First-principles data

vacuum-separated ZrO2 (001) slab containing 3 cation planes and constructed from the non-centrosymmetric orthorhombic structure (space group Pca2_1), P along c, 1 F⁻ adsorbed on the P+ surface and 1 F substituting for O on the P− surface per 27 Å² / r2SCAN+rVV10 (remark: not checked against measurements) / average cation Bader charge in cation layer 1 (counted from the positive polar surface) 2.65 e / average cation Bader charge in cation layer 2 (counted from the positive polar surface) 2.68 e / average cation Bader charge in cation layer 3 (counted from the positive polar surface) 2.66 e
vacuum-separated Hf0.5Zr0.5O2 (101) slab containing 4 cation planes and constructed from the non-centrosymmetric orthorhombic structure (space group Pca2_1), P along c, Hf and Zr ordered on alternate planes, F⁻ adsorption on the positive side and F-for-O substitution on the negative side, 1 of each per 37 Å² / r2SCAN+rVV10 (remark: not checked against measurements) / average cation Bader charge in cation layer 1 (counted from the positive polar surface) 2.62 e / average cation Bader charge in cation layer 2 (counted from the positive polar surface) 2.66 e / average cation Bader charge in cation layer 3 (counted from the positive polar surface) 2.67 e / average cation Bader charge in cation layer 4 (counted from the positive polar surface) 2.61 e
vacuum-separated HfO2 (201) slab containing 12 cation planes and constructed from the antipolar orthorhombic structure (space group Pbca), Miller indices referred to a 10.0 × 5.2 × 5.0 Å cell, clean surface / r2SCAN+rVV10 (remark: not checked against measurements) / average Bader charge on the cations of cation plane 1, counting inwards from the surface (mean of the two sides) 2.58 e / average Bader charge on the cations of cation plane 2, counting inwards from the surface (mean of the two sides) 2.65 e / average Bader charge on the cations of cation plane 3, counting inwards from the surface (mean of the two sides) 2.66 e / average Bader charge on the cations of cation plane 4, counting inwards from the surface (mean of the two sides) 2.66 e / average Bader charge on the cations of cation plane 5, counting inwards from the surface (mean of the two sides) 2.66 e / average Bader charge on the cations of cation plane 6, counting inwards from the surface (mean of the two sides) 2.66 e